Computed values

ωB97X-D3(BJ) run on gaseous Ni(NH3)⁺, doublet, cation of: amminenickel finished: Ni–N separation = 1.995 Å
DD-PBE0 on HSE06 geometries run on baddeleyite (ZrO2), N at an interstitial site, charge -2, spin 1/2, about C1 symmetry, nucleus: Zr with 7 O at 2.08 to 2.40 Å and 1 N at 2.12 Å, 2.12 Å from the atom with the most spin (remark: this charge is never the stable one; the isotropic part lacks core polarization) finished: anisotropic component (A∥ − A_iso)/2 of the ⁹¹Zr hyperfine tensor = 0.23 MHz
ωB97M(2)//PBE0-D3(BJ) run on gas-phase reaction TiCl3(NEtMe) → TiCl2(NEtMe) + Cl finished: ΔH_diss(298 K) of the bond = 411.3 kJ mol⁻¹
r²SCAN+rVV10 run on the 180° domain wall on (10-10) in wurtzite Al0.750Sc0.250N, the zigzag inversion boundary IDB*, one random arrangement of 216 sites finished: average bond length of Al in the domain interior = 1.904 Å, average bond length of Sc in the domain interior = 2.071 Å, mean Al bond length at the domain wall = 1.897 Å, mean Sc bond length at the domain wall = 2.089 Å
LAK on r²SCAN geometries run on amorphous multicomponent oxide with In, Ga and Zn cations in a mole ratio of 1:1:4, O atom (bonded to 2 In and 2 Zn at 2.08 to 2.18 Å), sample 2, generated by quenching, no defect introduced (remark: such values missed their lab check; a learned potential made the glass; the sign means little, as η is near 1) finished: ¹⁷O C_Q = 1.98 MHz
r²SCAN on r²SCAN+rVV10 geometries run on am-HfO2 with a surface OH concentration of 6.7 per nm², surface Hf atom (bonded to 6 O, and to N of the adsorbate; 1.4 Å below the adsorbate-free surface's top heavy atom) beside intact adsorbed ZrCp(NMe2)3, at a coverage of 0.84/nm² (remark: one small patch, and a learned potential made the glass; a bond of the surface opens) finished: ground-state Bader charge of Hf = 2.66 e, Hf Bader charge (core-hole state, incl. hole charge) = 2.78 e
scalar-relativistic PBE0 run on single gas-phase pair of neutral S and Cl atoms, lowest-energy state found, with respect to the isolated atoms (remark: not checked against measurements) finished: interaction energy at a separation of 1 Å = 74.51 eV, interaction energy at a separation of 1.1 Å = 45.53 eV, interaction energy at a separation of 1.2 Å = 26.66 eV, interaction energy at a separation of 1.3 Å = 14.66 eV, interaction energy at a separation of 1.4 Å = 7.161 eV, interaction energy at a separation of 1.5 Å = 2.543 eV
LAK on r²SCAN geometries run on InGaZnO4 quenched into the amorphous state at 3 K ps⁻¹, Zn atom (bonded to 3 O and 1 H; to 4 O without the defect; 1.88 Å from the defect) at an O vacancy holding one H (charge -1; as H on metal; the missing O was bonded to 1 Ga and 2 Zn; nearest metals Ga at 1.8 Å, Zn at 2.0 Å, Zn at 2.7 Å, Ga at 3.0 Å and Ga at 3.3 Å) (remark: such values missed their lab check; a learned potential made the glass; metals trap two of the electrons, and in HSE06 such forms are almost never as stable as charge +1; includes a lasting rearrangement of the glass) finished: nuclear quadrupole coupling constant C_Q of ⁶⁷Zn = 38.1 MHz
rev-vdW-DF2//r²SCAN+rVV10 run on OH-terminated a-SiO2, 4.1 OH/nm², etch step (*O)3SiF + HF(g) + H2O(g) → (*O)2SiF2 + *OH + H2O(g) (HF breaking the Si-O back bond, with H2O as the proton's relay), initial bond lengths at one Si site: Si–F 1.58 Å, Si–O 1.60, 1.61, 1.63 Å, cell area 1.45 nm² (remark: not checked against measurements; one patch of a glass that a learned potential made; one site of one small amorphous model; the reference surface relaxed to a lower form; the surface is metastable, as it has a lower form) finished: total co-adsorption energy of the two molecules in the initial state, negative for binding = -1.13 eV, reaction energy from the separated reactants to the separated products = -1.30 eV, reaction energy with products still adsorbed, relative to the separated reactants = -1.96 eV, energy to desorb the gaseous product = 0.66 eV
PBEsol + non-self-consistent spin-orbit coupling on rescaled r²SCAN geometries run on Ru (P6_3/mmc), free-standing 0.41 nm thick (11-20) film, 3-atomic-layer-thick film (remark: functionals differ widely on its moments) finished: density of states at the Fermi level = 1.29 states/(eV atom)
optB88-vdW//rev-vdW-DF2 run on splitting of adsorbed SiBr2 into adsorbed SiBr and one bromine adatom on the silicon-terminated (210) face of TiSi (axis lengths b < c < a) (remark: the same calculation in rev-vdW-DF2 missed its lab check) finished: activation barrier relative to the adsorbed reactant = 0.09 eV, TS energy vs. gas-phase reactant = -2.55 eV
HSE06 + transition-state theory with r²SCAN prefactors run on interstitial hydrogen in amorphous indium gallium zinc oxide (In:Ga:Zn = 2:3:1), sample average (remark: a learned potential made the glass; the activation energy is too high, to judge by measurements) finished: log10 defect diffusivity (cm²/s), 100 °C, EF at conduction band minimum, trapping at q = -1 = -19.4, log10 defect diffusivity (cm²/s), 200 °C, EF at conduction band minimum, trapping at q = -1 = -15.7, log10 defect diffusivity (cm²/s), 300 °C, EF at conduction band minimum, trapping at q = -1 = -13.2, log10 defect diffusivity (cm²/s), 400 °C, EF at conduction band minimum, trapping at q = -1 = -11.5
ωB97M-V//ωB97X-D3(BJ) run on gas-phase elimination of an atomic hydrogen anion from RuHCl2⁻ to leave RuCl2 (remark: not checked against measurements) finished: dissociation energy at 0 K = 4.19 eV
harmonic transition-state theory on RPBE//rev-vdW-DF2 run on NiF* → Ni* + F* on Si-terminated NiSi2(111) (remark: the saddle is mainly another motion than the bond's breaking) finished: log10 of the rate constant of the forward reaction in s⁻¹ at 200 °C = 11.8, log10 of the rate constant of the forward reaction in s⁻¹ at 300 °C = 11.8, log10 of the rate constant of the forward reaction in s⁻¹ at 400 °C = 11.9, common logarithm of the rate constant of the back reaction in s⁻¹ per site, at 300 °C and unit coverages = -0.8
r²SCAN-D4//ωB97X-D3(BJ) run on the gas-phase dissociative electron attachment e⁻ + GaMe2(NHtBu) → GaMe2⁻ + NHtBu (remark: not checked against measurements) finished: 0 K thermochemical threshold energy = 2.59 eV
transition-state theory on optB88-vdW//r²SCAN+rVV10 run on pristine W(110), reaction Hf(NMe2)4 → C8H23HfN4* + H* (by C-H scission; Hf(NMe2)4 = tetrakis(dimethylamido)hafnium) at a full inhibitor layer of methoxytrimethylsilane (bound by SiMe3(OMe) → SiC4H11O* + ½ H2; 2.7 per nm²), less one molecule per cell,, A = 1.48 nm², P = 10 Pa (remark: not checked against measurements; with estimated vibrations) finished: log kb (base 10, backward reaction, s⁻¹) at 250 °C = 2.1, log10 of the reactive sticking coefficient at 250 °C = -5.5
r²SCAN+rVV10 run on pristine Cu(111), reaction C4H10O3P* → C4H10O2P* + O* at a full inhibitor layer of butylphosphonic acid (bound by BuPO3H2 → PC4H10O3* + ½ H2; 5.4 per nm²), surface cell area 1.48 nm² (remark: this method missed its lab check on layers' densities and losses; other bonds change too; the products may lie far above their lowest places) finished: ΔE_rxn to the adsorbed products = 2.04 eV
r2SCAN meta-GGA run on Si0.5Ge0.5(100)-(2×1), with one Cl on each dimer atom, recoil ejection of GeCl from the surface, kick along the outward normal to the group GeCl as a whole, which has 1 Ge-Ge and 2 Ge-Si bonds to the surface and whose Ge lies 2.07 Å below the highest atom, 1.22 nm² cell at 0 K (remark: not checked against measurements) finished: E_removal (neutral GeCl to infinite separation, unrelaxed) = 5.26 eV
transition-state theory on r²SCAN+rVV10 run on amorphous Si3N4 with 4.3 NH2 and 4.3 NH per nm², Mo(CO)6 adsorbed on a full inhibitor layer of 1,2,4-triazole (bound by triazole + NH2* → C2H2N3* + NH3; 3.4 per nm²), 1.16 nm² cell, gas at 10 Pa (remark: not checked against measurements; one patch of a glass that a learned potential made; the slab has a lower form; with estimated vibrations) finished: log10(equilibrium coverage) of the molecularly adsorbed species at 250 °C, as a fraction of sites and with reactions neglected = -7.0
r²SCAN-D4/SMD//B3LYP-D4 with no outer waters run on the aqueous conversion of [Si(C2O4)(OH)4]²⁻ (octahedral, singlet, ligand bound by 2 carboxyl O) to [SiO(C2O4)(OH)2]²⁻ (tetrahedral, singlet, ligand bound by 1 carboxyl O), balanced by liquid water; ligand, in any protonation state: oxalate (remark: not checked against measurements) finished: ΔG°(25 °C) = 8.9 kJ mol⁻¹
DD-PBE0 on HSE06 geometries run on diamond-cubic Ge (Fd-3m), B on Ge's site next to a vacancy of Ge, at the measured lattice, charge 0, spin 1/2, about Cs symmetry, nucleus: Ge with 4 Ge at 2.45 to 2.46 Å, 6.26 Å from the atom with the most spin, mean of 2 alike (remark: sensitive to the k-mesh) finished: site spin magnetisation (Voronoi-cell integration) = 0.019 electrons
rev-vdW-DF2 run on Mo(C6H6)2 adsorbed on Mo(111) finished: shortest C–Mo bond length between adsorbate and surface = 2.31 Å, shortest H–Mo bond length between adsorbate and surface = 2.07 Å, longest intra-adsorbate Mo-C bond length = 2.36 Å, max. C-C bond length (adsorbate) = 1.50 Å, C–H bond length in the adsorbate = 1.14 Å
LAK on r²SCAN geometries run on amorphous Ga2O3, Ga atom (bonded to 4 O; to 5 O without the defect; 3.17 Å from the defect) at an O vacancy (charge +2; the missing O was bonded to 3 Ga; nearest metals Ga at 2.1 Å, Ga at 2.4 Å, Ga at 3.0 Å, Ga at 3.2 Å and Ga at 3.5 Å) (remark: such values missed their lab check; a learned potential made the glass; the structure isn't a minimum in HSE06; includes a lasting rearrangement of the glass) finished: ⁷¹Ga quadrupolar coupling constant C_Q = -12.4 MHz
transition-state theory on r²SCAN+rVV10 run on a-TiSi2O6, reaction Ti-O + H2O → Ti-OH + H-O of one molecule with one Ti-O bond, single reaction site picked for a low TS: breaking bond 1.75 Å, first shell of attacked Ti 4 O, first shell of leaving O 2 Ti, angle at leaving atom 99° (remark: not checked against measurements; a learned potential made the glass; other bonds change too; the attacked bond doesn't fully break; no tunnelling or back reaction) finished: base-10 logarithm of the ZPE-inclusive rate prefactor in s⁻¹ at 25 °C = 14.4, base-10 logarithm of the ZPE-inclusive rate prefactor in s⁻¹ at 400 °C = 13.5, base-10 logarithm of the ZPE-inclusive rate prefactor in s⁻¹ at 900 °C = 13.2
PBE0-D3(BJ) on r²SCAN+rVV10 geometries run on borophosphosilicate glass with three B and two P to 14 Si (modelled as Si28B6P4O75), reaction B-O + HF → B-F + H-O of one molecule with one B-O bond, at one 1.35 Å bond picked as typical, with the attacked B bonded to 3 O, and the leaving O to 1 B and 1 Si at an angle of 142° to the bond (remark: the glass is a bond-switching model) finished: calculated zone-centre energy gap of the cell prior to the molecule's arrival = 7.81 eV, calculated zone-center band gap of the supercell with the intact molecule next to the reaction site = 7.79 eV, calculated Eg (supercell, Γ, product state) = 7.72 eV
ωB97X-D3(BJ) run on gaseous PdS⁺, quartet, cation of: palladium monosulfide finished: stockholder (Hirshfeld) charge on Pd = 0.76 e, stockholder (Hirshfeld) charge on S = 0.24 e, unpaired spin population on palladium from Hirshfeld analysis = 1.11, unpaired spin population on sulfur from Hirshfeld analysis = 1.89
TASK run on near-interfacial N-DB (backed by 2 Si, H added) in the Si3N4/Si(001) stack, d_int = 0.7 Å (in Si, from interface #1) (remark: one site in one model; one charge is only metastable; a lower structure may be missing; includes a wider rearrangement of the stack; the same calculation in HSE06 missed its lab check) finished: ε(+2/0) − E_VBM, Si = -0.29 eV
transition-state theory on RPBE//r²SCAN+rVV10 run on otherwise H-covered GaN(0001), reaction In(CH3)3(g) + NH2* → NH(In(CH3)2)* + CH4(g) (exchange with a surface group; the two bonds swap partners) at a surface Ga atom, H on three top atoms in four, a neighbouring Ga bears H, 1.05 nm² cell (remark: not checked against measurements; a higher saddle may lie on the way; the saddle covers only a later part of the step; the surface rearranged as it relaxed) finished: log10 r (r in s⁻¹ per free site), from the gas phase at 1 Torr and 700 °C = -3.8, log10 r (r in s⁻¹ per free site), from the gas phase at 1 Torr and 900 °C = -3.1, log10 r (r in s⁻¹ per free site), from the gas phase at 1 Torr and 1100 °C = -2.6, log₁₀ of the first-order rate constant for crossing the barrier from an intermediate, in s⁻¹, at 700 °C = 4.6, log₁₀ of the first-order rate constant for crossing the barrier from an intermediate, in s⁻¹, at 900 °C = 6.1, log₁₀ of the first-order rate constant for crossing the barrier from an intermediate, in s⁻¹, at 1100 °C = 7.2
PBEsol on HSE06 geometries run on diamond cubic Si, complex of a substitutional Ge atom and a Si interstitial, charge -1, spin 1/2, about Cs symmetry, nucleus: Si with 4 Si at 2.33 to 2.35 Å, 3.99 Å from the atom with the most spin, mean of 2 alike (remark: probably depends on the cell's size; sensitive to the k-mesh) finished: site spin magnetisation (Voronoi-cell integration) = 0.009 electrons
HSE06 on r²SCAN+rVV10 geometries run on GaN:Zn (layered hexagonal, planarity enforced, Zn = 18.8% of cations, compensating V_N = 6.25% of N sites), 0 GPa, Ga39Zn9N45 quasirandom supercell, single configuration (remark: not checked against measurements) finished: VBM relative to wurtzite, aligned at the anions = 0.13 eV, CBM offset from the wurtzite phase with alignment at the anions = 0.00 eV
HSE06-D3(BJ)//r²SCAN+rVV10 run on amorphous Al2O3 film surface with an areal OH density of 7.2/nm², reaction OctPO3H2 → C8H18O3P* + H* (by O-H scission; OctPO3H2 = octylphosphonic acid), surface cell area 2.22 nm² (remark: r2SCAN+rVV10 missed its lab check on barriers; includes a surface proton's move; one patch of a glass that a learned potential made; other bonds change too; the slab has a lower form) finished: energy barrier with respect to the adsorbed state = 0.71 eV
r²SCAN+rVV10 run on Sr-doped tetragonal (P42/nmc) HfO2 with Sr on 3.12% of cation sites and compensating vacancies on 1.56% of O sites, +2% biaxial strain relative to the polar phase's (111) plane, lowest-energy orientation for this phase, one Hf31SrO63 SQS cell (remark: the tetragonal cell is distorted, and is tetragonal only on average) finished: cell volume per cation = 33.77 Å³, half the trace of the in-plane stress tensor (tensile positive) = 2.6 GPa